PW91 predicts that LuLaRu6Si4 (space group P6/mmm, #191) (at 4.5 GPa) has a density of states within about 0.4 eV of the Fermi energy of 0.791 states/eV per atom.